Calculated properties

DFT (r2SCAN) run on Ge1 S3 Si2 Y6 in C2/m finished: number of electrons in occupied 3p states per Si atom = 3.2, Si 3p-band center vs. E_F (occupied states) = -1.41 eV, number of electrons in occupied 3p states per S atom = 4.7, S 3p-band center vs. E_F (occupied states) = -4.41 eV
DFT (r2SCAN) run on Ag2 La2 Zn3 in C2/m finished: number of electrons in occupied 5d states per La atom = 2.7, La 5d-band center vs. E_F (occupied states) = -1.81 eV, number of electrons in occupied 4f states per La atom = 0.2, La 4f-band center vs. E_F (occupied states) = -1.58 eV, number of electrons in occupied 4d states per Ag atom = 9.8, Ag 4d-band center vs. E_F (occupied states) = -5.17 eV
DFT (r2SCAN) run on CuInZrSe3 in P21/m finished: number of electrons in occupied 3d states per Cu atom = 9.7, occupied Cu 3d band center relative to the valence band maximum = -2.49 eV, number of electrons in occupied 5s states per In atom = 1.9, occupied In 5s band center relative to the valence band maximum = -3.45 eV, number of electrons in occupied 5p states per In atom = 0.9, number of electrons in occupied 4d states per Zr atom = 2.7
DFT (r2SCAN) run on F8 H2 K2 Pt1 in P21/c finished: number of electrons in occupied 3p states per K atom = 6.0, occupied K 3p band center relative to the valence band maximum = -10.79 eV, number of electrons in occupied 5d states per Pt atom = 7.4, occupied Pt 5d band center relative to the valence band maximum = -3.23 eV, number of electrons in occupied 1s states per H atom = 0.3, occupied H 1s band center relative to the valence band maximum = -7.28 eV
r2SCAN+rVV10 run on C10H8Br2Cl2CuN2 in P21/c finished: number of electrons in occupied 2p states per C atom = 2.8, occupied C 2p band center relative to the valence band maximum = -5.68 eV, number of electrons in occupied 4p states per Br atom = 4.9, occupied Br 4p band center relative to the valence band maximum = -3.00 eV, number of electrons in occupied 3p states per Cl atom = 5.6, occupied Cl 3p band center relative to the valence band maximum = -1.67 eV
DFT (r2SCAN) run on stoiberite (Cu5V2O10) finished: number of electrons in occupied 3d states per Cu atom = 9.2, occupied Cu 3d band center relative to the valence band maximum = -2.43 eV, number of electrons in occupied 3d states per V atom = 3.0, occupied V 3d band center relative to the valence band maximum = -4.34 eV, number of electrons in occupied 2p states per O atom = 5.0, occupied O 2p band center relative to the valence band maximum = -3.88 eV
DFT (r2SCAN) run on C1 K1 N1 S1 in Pbcm finished: number of electrons in occupied 3p states per K atom = 6.0, occupied K 3p band center relative to the valence band maximum = -12.52 eV, number of electrons in occupied 2p states per C atom = 2.1, occupied C 2p band center relative to the valence band maximum = -4.00 eV, number of electrons in occupied 2p states per N atom = 3.7, occupied N 2p band center relative to the valence band maximum = -3.19 eV
DFT (r2SCAN) run on Er1 Ho2 Na3 S6 in C2/m finished: number of electrons in occupied 5d states per Ho atom = 1.8, number of electrons in occupied 5d states per Er atom = 1.8, number of electrons in occupied 3p states per S atom = 4.9, occupied S 3p band center relative to the valence band maximum = -1.59 eV
r2SCAN+U run on Fe1 Np1 O6 Rb2 in Fm-3m finished: number of electrons in occupied 4p states per Rb atom = 5.9, occupied Rb 4p band center relative to the valence band maximum = -8.44 eV, number of electrons in occupied 3d states per Fe atom = 5.6, occupied Fe 3d band center relative to the valence band maximum = -6.01 eV, number of electrons in occupied 6d states per Np atom = 1.8, occupied Np 6d band center relative to the valence band maximum = -3.28 eV
DFT (r2SCAN) run on Ni1 Np1 Si3 in I4mm finished: number of electrons in occupied 3p states per Si atom = 2.6, Si 3p-band center vs. E_F (occupied states) = -4.39 eV
DFT (r2SCAN) run on FrP3O8 in P-3 finished: number of electrons in occupied 3p states per P atom = 1.1, occupied P 3p band center relative to the valence band maximum = -6.78 eV, number of electrons in occupied 2p states per O atom = 5.0, occupied O 2p band center relative to the valence band maximum = -3.03 eV
DFT (r2SCAN) run on Cu1 In1 Zr1 in P-62m finished: number of electrons in occupied 4d states per Zr atom = 3.1, Zr 4d-band center vs. E_F (occupied states) = -1.92 eV, number of electrons in occupied 3d states per Cu atom = 9.6, Cu 3d-band center vs. E_F (occupied states) = -3.60 eV, number of electrons in occupied 5s states per In atom = 1.1, In 5s-band center vs. E_F (occupied states) = -6.49 eV
DFT (r2SCAN) run on Al2 Li1 Mg1 Pd2 in P-3m1 finished: number of electrons in occupied 4d states per Pd atom = 9.4, Pd 4d-band center vs. E_F (occupied states) = -3.86 eV, number of electrons in occupied 3p states per Al atom = 2.5, Al 3p-band center vs. E_F (occupied states) = -3.23 eV
DFT (r2SCAN) run on Ir1 Rh1 Sc1 Si2 in I-4m2 finished: number of electrons in occupied 3d states per Sc atom = 1.8, Sc 3d-band center vs. E_F (occupied states) = -2.33 eV, number of electrons in occupied 4d states per Rh atom = 8.4, Rh 4d-band center vs. E_F (occupied states) = -3.59 eV, number of electrons in occupied 5d states per Ir atom = 8.1, Ir 5d-band center vs. E_F (occupied states) = -3.83 eV
DFT (r2SCAN) run on NdCu4Al8 in I4/mmm finished: number of electrons in occupied 5d states per Nd atom = 2.8, Nd 5d-band center vs. E_F (occupied states) = -2.86 eV, number of electrons in occupied 3d states per Cu atom = 9.7, Cu 3d-band center vs. E_F (occupied states) = -4.32 eV, number of electrons in occupied 3p states per Al atom = 2.3, Al 3p-band center vs. E_F (occupied states) = -4.34 eV
r2SCAN+rVV10 run on Nb1 Ni1 Se1 Te1 in Pmna finished: number of electrons in occupied 3d states per Ni atom = 8.8, Ni 3d-band center vs. E_F (occupied states) = -2.11 eV, number of electrons in occupied 4d states per Nb atom = 4.3, Nb 4d-band center vs. E_F (occupied states) = -2.91 eV, number of electrons in occupied 5s states per Te atom = 1.8, Te 5s-band center vs. E_F (occupied states) = -11.87 eV
DFT (r2SCAN) run on As1 Hf4 Ni1 in I422 finished: number of electrons in occupied 5d states per Hf atom = 3.1, Hf 5d-band center vs. E_F (occupied states) = -1.82 eV, number of electrons in occupied 3d states per Ni atom = 8.8, Ni 3d-band center vs. E_F (occupied states) = -2.22 eV, number of electrons in occupied 4s states per As atom = 1.4, As 4s-band center vs. E_F (occupied states) = -12.34 eV
r2SCAN+rVV10 run on C11H14N2O4 in P21 finished: number of electrons in occupied 2p states per C atom = 2.8, occupied C 2p band center relative to the valence band maximum = -5.16 eV, number of electrons in occupied 1s states per H atom = 0.7, occupied H 1s band center relative to the valence band maximum = -5.54 eV, number of electrons in occupied 2p states per O atom = 4.4, occupied O 2p band center relative to the valence band maximum = -3.94 eV
DFT (r2SCAN) run on Ag6 Sr1 Zn2 in P4/mmm finished: number of electrons in occupied 4d states per Ag atom = 9.9, Ag 4d-band center vs. E_F (occupied states) = -4.84 eV, number of electrons in occupied 3d states per Zn atom = 10, Zn 3d-band center vs. E_F (occupied states) = -7.51 eV
r2SCAN+rVV10 run on La4Sb3N2 in C2/m finished: number of electrons in occupied 5d states per La atom = 1.8, La 5d-band center vs. E_F (occupied states) = -2.22 eV, number of electrons in occupied 4f states per La atom = 0.2, La 4f-band center vs. E_F (occupied states) = -1.36 eV, number of electrons in occupied 5s states per Sb atom = 1.6, Sb 5s-band center vs. E_F (occupied states) = -8.42 eV
DFT (r2SCAN) run on Al1 O6 Rh2 in P42/mnm finished: number of electrons in occupied 3p states per Al atom = 0.6, Al 3p-band center vs. E_F (occupied states) = -5.16 eV, number of electrons in occupied 4d states per Rh atom = 6.9, Rh 4d-band center vs. E_F (occupied states) = -3.56 eV, number of electrons in occupied 2p states per O atom = 4.9, O 2p-band center vs. E_F (occupied states) = -3.91 eV
DFT (r2SCAN) run on Al1 Hf1 Ir1 Pd1 in F-43m finished: number of electrons in occupied 3p states per Al atom = 2.3, Al 3p-band center vs. E_F (occupied states) = -4.04 eV
DFT (r2SCAN) run on Mg2Au3In in P4/mmm finished: number of electrons in occupied 5d states per Au atom = 9.8, Au 5d-band center vs. E_F (occupied states) = -5.04 eV, number of electrons in occupied 5s states per In atom = 1.4, In 5s-band center vs. E_F (occupied states) = -5.50 eV, number of electrons in occupied 5p states per In atom = 2.4, In 5p-band center vs. E_F (occupied states) = -4.03 eV
DFT (r2SCAN) run on orthorhombic Ca2Si finished: number of electrons in occupied 3p states per Si atom = 4.4, occupied Si 3p band center relative to the valence band maximum = -1.20 eV